DFT results

NbNCl2 (P21/m) was studied in r2SCAN+rVV10, where its net magnetization equals 0.00 μB per atom.
Within r2SCAN+rVV10, TiCl3 (P-62c) is found to have a net magnetization of 0.00 μB per atom.
Ti3Rh (Fm-3m) was studied in GGA-PBE, where its net magnetization equals 0.00 μB per atom.
Ni5Ga3Ge2 (Cmcm) was studied in r²SCAN, where its net magnetization equals 0.00 μB per atom.
SrCdSbF (P4/nmm) was studied in r²SCAN, where its net magnetization equals 0.00 μB per atom.
Within r²SCAN, BaReO4 (I41/a) is found to have a net magnetization of 0.00 μB per atom.
Rh3CdPb2 (P6/mmm) was studied in r²SCAN, where its net magnetization equals 0.00 μB per atom.
Within HSE, wurtzite-derived Zn2PN3 is found to have a net magnetization of 0.00 μB per atom.
Within r²SCAN, NbMnGa (P-62m) is found to have a net magnetization of 0.90 μB per atom.
Within r²SCAN, AgNi2Cl7 (P2/c) is found to have a net magnetization of 0.20 μB per atom.
Within r2SCAN+U, VOF2 (Pna21) is found to have a net magnetization of 0.00 μB per atom.
BAs (R3m) was studied in r²SCAN, where its net magnetization equals 0.00 μB per atom.